First-principles data

compound & symmetry & functional & density [g/cm³] & energy above competing phases [meV/atom] & cohesive energy [eV/atom] & states at Fermi level [per eV per atom] \\
\hline
Zr2Nb2Zn & P4/mmm & r²SCAN & 7.49 & 17 & 5.24 & 0.89 \\